DFT results

- intermetallic MgNi5 [Cmmm]: DFT (PBEsol) vL (polycrystal) 6.011 km s⁻¹, polycrystalline transverse sound velocity 3.258 km s⁻¹, Debye temperature from elastic constants 484.1 K
- intermetallic CoPt2Cu4 [Immm]: DFT (PBEsol) vL (polycrystal) 4.705 km s⁻¹, polycrystalline transverse sound velocity 2.259 km s⁻¹, Debye temperature from elastic constants 326.4 K
- Ba3SrCu2Si4O14 [Cm]: DFT (PBEsol) vL (polycrystal) 5.660 km s⁻¹, polycrystalline transverse sound velocity 3.003 km s⁻¹, Debye temperature from elastic constants 407.9 K
- intermetallic Co3Cu [Pmmn]: DFT (r2SCAN) vL (polycrystal) 5.875 km s⁻¹, polycrystalline transverse sound velocity 3.046 km s⁻¹, Debye temperature from elastic constants 457.3 K
- intermetallic MoMn2Al [P4/mmm]: DFT (r2SCAN) (remark: doubtful) vL (polycrystal) 5.472 km s⁻¹, polycrystalline transverse sound velocity 2.989 km s⁻¹, Debye temperature from elastic constants 406.1 K
- Cu2Al2Se2TeS [P1]: DFT (PBEsol) vL (polycrystal) 4.827 km s⁻¹, polycrystalline transverse sound velocity 2.478 km s⁻¹, Debye temperature from elastic constants 296.1 K
- intermetallic ZrNiCuAl [F-43m]: PET-OMat-S (machine-learned potential) vL (polycrystal) 5.362 km s⁻¹, polycrystalline transverse sound velocity 2.517 km s⁻¹, Debye temperature from elastic constants 344.6 K
- Bi3Ca3As2PSeS2 [P1]: DFT (PBEsol) vL (polycrystal) 4.181 km s⁻¹, polycrystalline transverse sound velocity 2.425 km s⁻¹, Debye temperature from elastic constants 273.5 K
- Ga2AlSi3P3 [Cm]: PET-OMat-S (machine-learned potential) vL (polycrystal) 7.013 km s⁻¹, polycrystalline transverse sound velocity 4.138 km s⁻¹, Debye temperature from elastic constants 496.7 K
- tin sulfide (SnS2) [Fd-3m]: DFT (LDA) vL (polycrystal) 4.298 km s⁻¹, polycrystalline transverse sound velocity 2.543 km s⁻¹, Debye temperature from elastic constants 296.0 K
- V3WRh8 [C2/m]: DFT (PBEsol) (remark: doubtful: it relaxed to a cell whose proportions differ from the given one's by over 8%) vL (polycrystal) 5.987 km s⁻¹, polycrystalline transverse sound velocity 3.140 km s⁻¹, Debye temperature from elastic constants 438.4 K
- intermetallic Sr3Au2Sn2Pb2 [Cm]: DFT (PBEsol) vL (polycrystal) 2.974 km s⁻¹, polycrystalline transverse sound velocity 1.602 km s⁻¹, Debye temperature from elastic constants 173.9 K
- cesium magnesium tin silicide (Cs4Mg2SnSi) [Amm2]: DFT (PBEsol) vL (polycrystal) 2.359 km s⁻¹, polycrystalline transverse sound velocity 1.245 km s⁻¹, Debye temperature from elastic constants 118.4 K
- In4AlGaP4Sb2 [Cm]: PET-OMAD-S (machine-learned potential) vL (polycrystal) 4.477 km s⁻¹, polycrystalline transverse sound velocity 2.428 km s⁻¹, Debye temperature from elastic constants 271.4 K
- magnesium mercury selenide (Mg3HgSe4) [P-43m]: hybrid DFT (HSE06) vL (polycrystal) 3.995 km s⁻¹, polycrystalline transverse sound velocity 1.939 km s⁻¹, Debye temperature from elastic constants 216.2 K
- RuCs2Cl4Br2 [I4/mmm]: DFT (PBEsol) vL (polycrystal) 2.213 km s⁻¹, polycrystalline transverse sound velocity 1.231 km s⁻¹, Debye temperature from elastic constants 131.2 K
- intermetallic Co2PdNi [P-6m2]: DFT (PBEsol) vL (polycrystal) 5.965 km s⁻¹, polycrystalline transverse sound velocity 3.178 km s⁻¹, Debye temperature from elastic constants 466.0 K
- intermetallic Fe4PdNi5 [Pmmm]: DFT (PBEsol) vL (polycrystal) 6.051 km s⁻¹, polycrystalline transverse sound velocity 3.187 km s⁻¹, Debye temperature from elastic constants 474.0 K
- intermetallic Sc5TiIn6 [Immm]: DFT (PBEsol) vL (polycrystal) 4.686 km s⁻¹, polycrystalline transverse sound velocity 2.697 km s⁻¹, Debye temperature from elastic constants 323.0 K
- intermetallic MoIr5RhGa [Pmmm]: DFT (PBEsol) vL (polycrystal) 5.540 km s⁻¹, polycrystalline transverse sound velocity 3.097 km s⁻¹, Debye temperature from elastic constants 425.3 K
- Al2Ga2InB3P8 [P2]: MACE-MPA-0 (machine-learned potential) vL (polycrystal) 6.329 km s⁻¹, polycrystalline transverse sound velocity 3.408 km s⁻¹, Debye temperature from elastic constants 435.0 K
- intermetallic TaRhCu2Ni2 [Imm2]: DFT (PBEsol) vL (polycrystal) 5.640 km s⁻¹, polycrystalline transverse sound velocity 2.993 km s⁻¹, Debye temperature from elastic constants 433.7 K
- La4SnPbO10 [P2/m]: DFT (PBEsol) vL (polycrystal) 5.474 km s⁻¹, polycrystalline transverse sound velocity 2.845 km s⁻¹, Debye temperature from elastic constants 396.7 K
- B1 BaO: rigid-ion Morse (force field) vL (polycrystal) 3.969 km s⁻¹, polycrystalline transverse sound velocity 2.186 km s⁻¹, Debye temperature from elastic constants 263.6 K; vs measured: longitudinal speed of sound = 4.528 km/s (rock salt, 296 K, adiabatic, Hill average of single-crystal constants, ultrasonic pulse), transverse speed of sound = 2.436 km/s (rock salt, single crystal, 298 K, Hill average from single-crystal constants, ultrasonic pulse), Debye temperature = 320 K
- intermetallic RuCo2Ni2 [C2/m]: DFT (PBEsol) vL (polycrystal) 6.316 km s⁻¹, polycrystalline transverse sound velocity 3.437 km s⁻¹, Debye temperature from elastic constants 512.9 K
- NaCl-type CdS: hybrid DFT (HSE06) vL (polycrystal) 4.707 km s⁻¹, polycrystalline transverse sound velocity 2.524 km s⁻¹, Debye temperature from elastic constants 307.8 K; vs measured: CdS (P63mc): transverse speed of sound = 1.76 km/s; CdS (wurtzite, P63mc): longitudinal speed of sound = 4.24 km/s, Debye temperature = 219.32 K (from elastic constants)
- manganese bismuth sulfide (MnBiS2) [C2/m]: DFT (PBEsol) vL (polycrystal) 3.965 km s⁻¹, polycrystalline transverse sound velocity 1.654 km s⁻¹, Debye temperature from elastic constants 206.1 K
- GaAlCu2Se2Te2 [C2]: DFT (PBEsol) vL (polycrystal) 4.268 km s⁻¹, polycrystalline transverse sound velocity 2.227 km s⁻¹, Debye temperature from elastic constants 256.7 K
- Pt2NiAg [R-3m]: DFT (PBEsol) vL (polycrystal) 4.422 km s⁻¹, polycrystalline transverse sound velocity 2.130 km s⁻¹, Debye temperature from elastic constants 293.4 K
- inverse perovskite PbBa3O: DFT (r2SCAN) vL (polycrystal) 3.433 km s⁻¹, polycrystalline transverse sound velocity 2.065 km s⁻¹, Debye temperature from elastic constants 211.9 K
- GaInTeS5 [P1]: DFT (PBEsol) (remark: doubtful: it relaxed to a cell whose proportions differ from the given one's by over 8%) vL (polycrystal) 2.744 km s⁻¹, polycrystalline transverse sound velocity 1.580 km s⁻¹, Debye temperature from elastic constants 175.9 K
- zirconium ruthenium indium silicide (Zr6RuInSi) [P-6]: DFT (PBEsol) vL (polycrystal) 5.044 km s⁻¹, polycrystalline transverse sound velocity 2.600 km s⁻¹, Debye temperature from elastic constants 318.4 K